Calculated properties

Compound; Case; Method; Remark; Bader charge of the reacting Co atom at the transition state [e]; Bader charge of the reacting C atom at the transition state [e]; Bader charge of the reacting H atom at the transition state [e]
bare Co(0001); "reaction Ru(EtCp)2 → C14H17Ru* + H* (by C-H scission; Ru(EtCp)2 = bis(ethylcyclopentadienyl)ruthenium) at a full inhibitor layer of butanethiol (bound by BuSH → C4H9S* + ½ H2; 6.1 per nm²), less one molecule per cell,, 1.47 nm² cell"; r2SCAN+rVV10; an unconfirmed saddle; 0.14; -0.18; -0.16